rev-vdW-DF2 run on the reaction AlH2(CH3)* → AlH(CH3)* + H* on Al/Cu-terminated θ-CuAl2(101) (remark: this method puts whole depositions too far uphill) finished: reaction energy (each species adsorbed separately) = -0.10 eV
rev-vdW-DF2 run on the reaction Al(CH3)3Cl* → Al(CH3)2Cl* + CH3* on Mo(321) (remark: this method puts whole depositions too far uphill) finished: reaction energy (each species adsorbed separately) = -1.40 eV
RPBE//rev-vdW-DF2 run on the reaction Al(Me-amd)(C2H5)2* → Al(C2H5)2* + Me-amd* on Al-terminated NiAl(100), Me-amd: N,N'-dimethylacetamidinate (remark: this method puts whole depositions too far uphill; a bond is so stretched that an adsorbate may be little more than its pieces) finished: reaction energy (each species adsorbed separately) = -0.30 eV
optB88-vdW//rev-vdW-DF2 run on the reaction CH3CH2OH* → CH3CH2O* + H* on Ru(0001) precovered with 1.3 dmbd per nm², 1.59 nm² cell, dmbd: 2,3-dimethylbutadiene (remark: not checked against measurements) finished: reaction energy (each species adsorbed separately) = -0.58 eV
r2SCAN+rVV10//rev-vdW-DF2 run on the reaction Rh(hfac)* + O* → Rh(CF3C(O)CC(CF3)O)* + OH* on Rh(100), hfac: hexafluoroacetylacetonate (remark: this method puts whole depositions too far uphill; a bond is so stretched that an adsorbate may be little more than its pieces; a ligand is bound by another atom than usual) finished: reaction energy (each species adsorbed separately) = -0.26 eV
r2SCAN+rVV10//rev-vdW-DF2 run on the reaction Hf(CH3)Cp2* → Hf(CH3)(Cp)* + (Cp)* on Si-terminated HfSi(210) (axes b < c < a) (remark: this method puts whole depositions too far uphill) finished: reaction energy (each species adsorbed separately) = -0.50 eV
RPBE//rev-vdW-DF2 run on reaction cyclo[C(CCH2)CCHCHCH]* → cyclo[CCCHCHCH]* + CH2C* on Co/Si-terminated CoSi2(110) (remark: not checked against measurements; the surface itself rearranges) finished: reaction energy (each species adsorbed separately) = 0.50 eV
r2SCAN+rVV10//rev-vdW-DF2 run on the reaction cyclo[CH2CH2CHCHCH2CHCHCH]* → cyclo[CCH2CH2CHCHCHCH2CH]* + H* on Ir(100) (remark: not checked against measurements) finished: reaction energy (each species adsorbed separately) = -0.22 eV